DFT results

## VMo₅Si₂ (No. 115)
MACE-MPA-0 (machine-learned potential) results
remark: without LO-TO splitting
highest zone-center phonon frequency: 335 cm-1

## AgAlP₂SeS₅ (No. 1)
r2SCAN+D3(BJ) results
remark: doubtful
hole mass (harmonic mean over directions): 0.977 m_e

## Pt₃Cu₃Al₂ (No. 47)
GGA-PBEsol results
bulk modulus: 202 GPa

## Ti₆Nb₃FeRu₂ (No. 65)
r2SCAN+SOC results
theoretical band gap: 0.00 eV

## Pd₂Ni (No. 62), FM state
r2SCAN-L results
remark: doubtful: it includes the strain energy of another functional's geometry
formation energy: 0.03 eV/atom

## LaNi₂S₄ (No. 88)
HSE06 hybrid DFT results
theoretical band gap: 0.00 eV

## Lu6MnAs2 (P-62m)
r2SCAN meta-GGA results
density: 9.910 g/cm³
mean distance to the nearest neighbour: 2.933 Å
lattice constant a: 7.623 Å
lattice constant c: 4.178 Å
mean distance from the Lu site to its first shell of neighbours: 3.233 Å

## CaMn₂C₂ (No. 70), magnetic moments reversed on every other (010) plane
GGA-PBEsol results
net magnetic moment: 0.00 μB/atom

## Y₄PtGa₃ (No. 44), under 1 GPa pressure
GGA-PBEsol results
density of states within about 0.2 eV of the Fermi level: 0.750 states/eV per atom

## Sc₂AlN₃ (No. 36)
HSEsol results
theoretical band gap: 1.82 eV

## NbMoWPt₂Si₆ (No. 1), P1 configuration, 100% heteroatomic pairs
PET-MAD-S 1.6 (machine-learned potential) results
shear modulus (Hill average): 78.99 GPa
Young's modulus (Hill average): 206.3 GPa
highest zone-centre vibration of the computed cell: 425.6 cm⁻¹
energy relative to the Cm order: -7.422 meV/atom
Poisson's ratio (Hill average): 0.306
longitudinal speed of sound in a polycrystal: 5.394 km/s

## HgZn₂Cd₂STe₄ (No. 1)
SevenNet-0 (machine-learned potential) results
formation energy: -0.44 eV/atom

## WAu₄ (No. 166)
GGA-PBEsol results
volume: 16.6 Å³/atom

## Hf₂Ni₂AlAs (No. 122), under uniaxial strain of +1% in the [001] direction
HSE06 hybrid DFT results
remark: doubtful
hole mass (harmonic mean over directions): 0.509 m_e

## FeMnSe₃ (No. 11)
PET-OMat-S (machine-learned potential) results
volume: 18.7 Å³/atom

## Rh₄PdNi (No. 38), at the lattice parameters of Co₄PdNi
r2SCAN meta-GGA results
density of states within about 0.2 eV of the Fermi level: 1.466 states/eV per atom

## HfNb6C2N5 (Imm2)
r2SCAN meta-GGA results
lattice constant a: 3.153 Å
lattice constant b: 4.421 Å
lattice constant c: 22.22 Å
density: 8.899 g/cm³
mean distance to the nearest neighbour: 2.198 Å
shortest distance from C to its first shell of neighbours: 2.185 Å

## Hf₃Ir₄Si₄ (No. 71)
GGA-PBEsol results
formation energy: -1.01 eV/atom

## Ir₃Zn₄ (No. 166)
SevenNet-l3i5 (machine-learned potential) results
volume: 15.4 Å³/atom

## CdSnSeTe (No. 186)
DFT-LDA results
mean electron effective mass: 0.20 m_e

## In₃Al₅P₆As₂ (No. 160), at the lattice parameters of In₃Ga₅P₆As₂
HSE06 hybrid DFT results
theoretical band gap: 1.25 eV

## Ir₃PtAg (No. 160), under 2.5 GPa pressure
GGA-PBEsol results
lattice constant a: 2.732 Å
lattice constant c: 33.80 Å
density: 20.06 g/cm³
mean distance to the nearest neighbour: 2.692 Å
mean distance from the Ag site to its 12 nearest neighbours: 2.778 Å

## Mg₂TaPt₄Si₃ (No. 115)
GGA-PBEsol results
bulk modulus: 164 GPa

## Rb₂CdPb (No. 63)
SevenNet-l3i5 (machine-learned potential) results
shear modulus (Hill average): 5.74 GPa
Young's modulus (Hill average): 15.07 GPa
Poisson's ratio (Hill average): 0.313
longitudinal speed of sound in a polycrystal: 2.144 km/s
transverse speed of sound in a polycrystal: 1.119 km/s
elastic Debye temperature: 105.3 K

## InBP₂ (No. 156)
RPA@r2SCAN results
formation energy: 0.08 eV/atom

## FeSi2 (P6/mmm)
optB88-vdW results
net magnetic moment: 0.81 μB/atom

## SrTaO₃ (No. 140)
MS0 results
density of states within about 0.4 eV of the Fermi level: 0.234 states/eV per atom

## Na₂ScBiSe₂S₂ (No. 10), +1.5% (001) biaxial strain, out-of-plane dimension fixed
v2-sregTM results
hole mass (harmonic mean over directions): 0.443 m_e
median energy of the optical transitions: 4.304 eV

## ordered WSe₁.₂₅S₀.₇₅ (No. 8), under uniaxial strain of -1.5% in the [010] direction
rev-vdW-DF2 results
volume: 19.5 Å³/atom

## Ta₁₁Cr (No. 65), (001)-plane biaxial strain: +0.8%
MACE-MPA-0 (machine-learned potential) results
energy relative to the unstrained cell: 1.538 meV/atom
mean in-plane stress, positive in tension: 1.716 GPa

## C₆H₁₈Cr₂N₁₂ (No. 148)
r2SCAN+rVV10 results
remark: without LO-TO splitting
highest zone-center phonon frequency: 3507 cm-1

## TiRu₂RhAl₂ (No. 99)
PET-OMat-S (machine-learned potential) results
formation energy: -0.82 eV/atom